[GGA-PBEsol] β-Si3N4(0001) surface terminated with 6.0 NH2 and 6.0 NH per nm², band of the symmetric N-H stretch of weakly hydrogen-bonded NH2 bonded to Hf and Si (one mode per cell) at the reacting site before the step N-Hf(NH2)(NMe2)2* + NH3 → N-Hf(NH2)2(NMe2)* + HNMe2 (earlier: Hf(NMe2)4 binds at N-H and loses NMe2 as HNMe2, then NH3 replaces the grafted group's NMe2 with NH2, releasing HNMe2), 1.5 nm² supercell: mean length of the bonds involved in the stretch = 1.027 Å
[LAK on r2SCAN geometries] amorphous In-Ga oxide (In:Ga = 3:1), In atom (bonded to 6 O; 2.64 Å from the defect) at interstitial H (charge -1; as a hydroxyl; nearest metals Ga at 2.3 Å, In at 2.6 Å, In at 2.8 Å, Ga at 3.0 Å and In at 3.3 Å) (remark: such values missed their lab check, which had only other elements; a learned potential made the glass; the structure isn't a minimum in HSE06; it may ionize in a larger cell; metals trap two of the electrons, and in HSE06 such forms are almost never as stable as charge +1; includes a lasting rearrangement of the glass): ¹¹⁵In quadrupole coupling C_Q (eQV_zz/h) = -218 MHz
[PBEsol on HSE06 geometries] monoclinic HfO2 in P21/c, C on O's site next to Mg on Hf's site, charge 0, spin 1, on the O site with 3 Hf at a mean 2.08 Å, about C1 symmetry, nucleus: Mg with 6 O at 1.99 to 2.31 Å and 1 C at 2.36 Å, part of the defect, 2.36 Å from the atom with the most spin (remark: the ground state is unsure; the isotropic part lacks core polarization): ²⁵Mg Fermi contact term a_iso = 0.33 MHz, anisotropic ²⁵Mg hyperfine coupling constant b (A∥ = a + 2b) = -0.33 MHz
[transition-state theory on r2SCAN+rVV10] α-cristobalite SiO2(101) surface with 4.9 single silanols/nm², etch step (*O)3SiF + HCl(g) + H2O(g) → (*O)2SiClF + *OH + H2O(g) (HCl breaking the Si-O back bond, with H2O as the proton's relay), 1.63 nm² supercell (remark: this method missed its lab check on barriers; a higher saddle may lie on the way; a proton is already shared or passed in the adsorbed state; the products lie above the transition state): log10 of the rate constant in s⁻¹ for reaction from the adsorbed state at 25 °C = -17.7, log10 of the rate constant in s⁻¹ for reaction from the adsorbed state at 250 °C = -4.1
[ωB97M-V//ωB97X-D3(BJ)] gas-phase dissociation Mg(NH2)(NHtBu)⁺ → Mg(NH2) + NHtBu⁺ (rearranged) (remark: not checked against measurements): energy change on dissociation at 0 K = 0.80 eV
[rev-vdW-DF2] reaction Co(tmeda)Cl2* → Co(tmeda)Cl* + Cl* on Si-terminated CoSi2(111) precovered with 2.7 N(CH3)2 per nm², 1.49 nm² cell, tmeda: tetramethylethylenediamine (remark: this method missed its lab check on clean surfaces' barriers; a bond is so stretched that an adsorbate may be little more than its pieces; includes a transfer of charge that depends on the cell, and is probably overstated; only an estimate, as no saddle converged): activation energy from the adsorbed reactant = 0.12 eV
[HISS] a Ge vacancy near the interface of HfO2/SiO2 on Si0.5Ge0.5(001) strained to Si, 1.7 Å into the Si0.5Ge0.5 from interface 1, the upper (001) face of Si0.5Ge0.5 against SiO2, at a site bonded to 4 Si (remark: one site in one model; one charge is only metastable; the defect moves or rebonds away from this site; includes a wider rearrangement of the stack; not converged with the cell's size; the same calculation in HSE06 missed its lab check): +1/0 trap level above the Si0.5Ge0.5 valence band edge = -0.48 eV
[rev-vdW-DF2] reaction Ru(Me-amd)2(CO)2* → Ru(Me-amd)(CO)2* + Me-amd* on Ru(10-15) precovered with 5.9 O per nm², 1.69 nm² cell, Me-amd: N,N'-dimethylacetamidinate (remark: this method missed its lab check on clean surfaces' barriers; the layer rearranges into a higher form than its reference, and a lower one may exist; the search may have missed a lower arrangement of the layer): activation energy from the adsorbed reactant = 0.03 eV, transition-state energy referenced to the vapor-phase reactant = -3.85 eV